Formula  Symmetry  System  Functional  Change in total supercell magnetisation on introducing a vacancy [Bohr magnetons]
rhombohedral InSiSe₃  R3̄  neutral V_Se center  HSE06+D3  0.00
monoclinic NbTiYO₆  P2₁/c  neutral V_O center  r2SCAN+U  0.00
orthorhombic ZnAu₃Ba₃  Imm2  neutral V_Zn center  r²SCAN  0.00
tetragonal ordered Hf₀.₇₅Zr₀.₂₅O₂  I4̄2m  neutral V_O center  r²SCAN  0.00
orthorhombic iridium disulphide  Pnma  neutral V_Ir center  r²SCAN  1.72
hexagonal Pt₅Ba  P6/mmm  neutral V_Pt center  r²SCAN  0.00
L21 AlTiCo₂  -  neutral V_Co center  r²SCAN  1.83
cubic TiCd₂O₄  Fd3̄m  neutral V_Cd center  r²SCAN  0.00
orthorhombic K₂AsH  Cmcm  neutral V_K center  r²SCAN  0.92
tetragonal PdRh₃  P4/mmm  neutral V_Pd center  r²SCAN  0.00
orthorhombic CuPd₆Fe₂  Fmmm  neutral V_Fe center  r²SCAN  -3.64
inverse perovskite InSc₃N  -  neutral V_N center  r²SCAN  1.96
trigonal Cu₂BaGeS₄  P3₁21  neutral V_S center  r²SCAN  0.00
monoclinic Na₆Si₂Se₇  C2/c  neutral V_Se center  r²SCAN  0.00
cubic gadolinium ruthenate  Fd3̄m  neutral V_O center  r²SCAN  0.00
LaAuSb2  P4/nmm  neutral La vacancy  r2SCAN+rVV10  0.00